With HSE06 (relaxed in HSE06), we obtain for V_O + 1H defect complex in a-InGaZnO4 (270 K/ps quench) (remark: a learned potential made the glass; not checked against measurements; the RPA puts such levels lower in energy; some of its traps are shallow in r2SCAN, and may ionise in a larger cell; leaves out sites that trap nothing; at some sites another trap is over 1 eV lower) a standard deviation of the (+1/-1) charge transition level over sites, after any downhill hop in each charge state of 0.30 eV.
Calculations on a substitutional H on an O site in amorphous indium lanthanum oxide (In/La = 5/1) with HISS (remark: a learned potential made the glass; not checked against measurements; some of its traps are shallow in r2SCAN, and may ionise in a larger cell) yield a σ[ε(+1/-1)], site-to-site of 0.43 eV and a standard deviation of the (+1/-1) charge transition level over sites, after any downhill hop in each charge state of 0.33 eV.
Calculations on one Cl atom replacing one O atom in amorphous In-Ga-Zn oxide (In:Ga:Zn atomic ratio 4:2:3) with r2SCAN (remark: a learned potential made the glass; not checked against measurements; some of its traps are shallow in r2SCAN, and may ionise in a larger cell) yield a σ[ε(+1/-1)], site-to-site of 0.15 eV.